Simulation summary

* (100) hafnium silicon telluride surface (space group P4/nmm, #129), film thickness 3.7 Å: DFT-PBE ⟨d_NN⟩ 2.723 Å, film thickness measured between the outermost atomic centers 3.350 Å, minimum nearest-neighbour distance 2.366 Å
* (001) NiRuGe2 surface (space group P2_1, #4), film thickness 14.2 Å: optB86b-vdW work function φ 4.66 eV
* (10-10) aluminum nitride surface, film thickness 13.5 Å: DFT (LDA) (remark: doubtful: it includes the strain energy of another functional's geometry) γ_surf 2.63 J m-2
* 3C-SiC (space group F-43m): HSE06@PBE theoretical energy gap 2.28 eV [expt.: band gap = 2.39 eV (3C, 298 K)]
* (010) NbTiZrN3 surface (space group Imm2, #44), film thickness 8.8 Å: DFT-PBE work function φ 2.60 eV
* alpha-quartz germania, neutral vacant germanium site (VGe), 27-atom supercell: DFT-PBEsol cell spin magnetic moment 4 μB
* CaMnSi (space group P4/nmm), neutral Si-on-Mn antisite, 24-atom cell, from the pure elements: DFT-PBEsol ΔE_f 0.03 eV
* (110) B2 AlIr surface (space group Pm-3m, #221), film thickness 14.8 Å: DFT-PBEsol γ_surf 2.00 J m-2
* TiZrSi4 (space group F222, #22), substitutional niobium on the zirconium site (NbZr), 1/6 substitution: DFT-r2SCAN density of states within about 0.4 eV of the Fermi energy 0.320 states/eV per atom
* Ga2In2PAs3 (space group R3m, #160), substitutional mercury on the indium site (HgIn) (next to 3 As and 1 P), 1/8 substitution: DFT-PBEsol (remark: doubtful: the moment doesn't fit the electron count, so bands are partly filled on this k-mesh) theoretical energy gap between occupied and unoccupied states 0.000 eV
* PdPtSi (space group I-4m2, #119), substitutional germanium on the silicon site (GeSi), 1/8 substitution: DFT-PBEsol density of states within about 0.4 eV of the Fermi energy 0.428 states/eV per atom
* Zr3HfCa4S12 (space group Pm, #6): DFT-PBEsol volumetric mass density 3.963 g/cm³, ⟨d_NN⟩ 2.567 Å, unit-cell parameter a 8.178 Å, lattice constant b 3.691 Å, c-axis length 13.84 Å, cell angle beta (conventional cell) 90.09 deg
* WMo (space group Cmmm): DFT-PBEsol density of states within about 0.2 eV of the Fermi energy 0.543 states/eV per atom, Fermi-surface average of v_F 7.724 10⁵ m/s
* diamond-cubic Ge (space group Fd-3m), (111) surface, 16.6 Å film, hydrogen-capped: SevenNet-l3i5 (machine-learned potential) surface energy referenced to the bulk and molecular H2 0.347 J m-2
* (110) MoCaBa2O6 surface (space group Fm-3m, #225), film thickness 6.0 Å: DFT-PBE ⟨d_NN⟩ 2.108 Å, film thickness measured between the outermost atomic centers 5.140 Å, minimum nearest-neighbour distance 1.791 Å
* AlInP2 (space group P-4m2): CHGNet 0.3.0 (machine-learned potential) G_H 8.26 GPa, Young's modulus (Voigt–Reuss–Hill average) 23.67 GPa, mixing energy relative to InP and AlP in the F-43m structure -25.30 meV/atom, Poisson's ratio (Voigt–Reuss–Hill average) 0.433, aggregate compressional wave velocity V_P 4.372 km s⁻¹, aggregate shear-wave velocity V_S 1.500 km s⁻¹
* Ag3InO2 (space group R-3m, #166), substitutional magnesium on the indium site (MgIn), 1/4 substitution: DFT-r2SCAN density of states within about 0.4 eV of the Fermi energy 0.158 states/eV per atom
* AlGaMnCr3 (space group P4mm, #99): PET-OMat-S (machine-learned potential) (remark: without LO-TO splitting) highest optical phonon frequency at Γ 367 cm-1
* cadmium selenide, (10-10)-oriented film, roughly 8 angstroms thick: SCAN IP 5.97 eV
* WMo2VS8 (space group Imm2), neutral S vacancy (site 2 of 4), 24-atom cell: HSE06+D3(BJ) cell spin magnetic moment 1.975 μB, largest on-site spin moment 0.874 μB
* Al3NO3 (space group R-3m), Ge substituting for N, 1 in 4: MACE-MPA-0+D3(BJ) (machine-learned potential) ΔE_sub 9.74 eV
* (010) Al2InAs2Sb surface (space group Imm2, #44), film thickness 8.5 Å: HSE06@PBE theoretical energy gap 1.13 eV
* TaNbTe4Se4 (space group P2): DFT-PBE (remark: doubtful: it includes the strain energy of another functional's geometry) mixing energy relative to TaNbTe8 and TaNbSe8 in the P422 structure -3.555 meV/atom
* calcium bromide, (001)-oriented film, roughly 11 angstroms thick: DFT-PBE IP 6.38 eV
* PtSnS4 (space group P-3m1, #164), substitutional arsenic on the sulfur site (AsS) (next to 3 Pt), 1/16 substitution: r²SCAN+D3(BJ) cell spin magnetic moment 0.938 μB, largest on-site spin moment 0.175 μB
* GaIn3Br3 (space group Pm-3m, #221), substitutional germanium on the gallium site (GeGa), 1/4 substitution: DFT-PBE ΔE_sub -0.06 eV
* NaLiBa2Pd2H6 (space group P-3m1): DFT-PBEsol mean atomic volume 14.9 Å³/atom
* InTiO3 (space group R3c, #161): SCAN density of states within about 0.4 eV of the Fermi energy 0.422 states/eV per atom, spin polarization P close to the Fermi level 73.64 %, largest on-site spin moment 0.647 μB
* tetraindium tritelluride (space group R-3m, #166), neutral vacant indium site (VIn) (next to 6 Te), 28-atom cell, In-rich growth conditions: r²SCAN+D4 (remark: doubtful: it includes the strain energy of another functional's geometry) ΔE_f 0.33 eV
* Sc2Ge2S5 (space group P-3m1, #164): GLLB-SC hole eff. mass (directional harmonic avg.) 0.443 m₀
* Cd2ZnS3 (space group C2), (100) surface, 6.0 Å film: DFT-PBEsol γ_surf 0.48 J m-2
* D03 NiFe3: PET-OMat-S (machine-learned potential) mean atomic volume 11.5 Å³/atom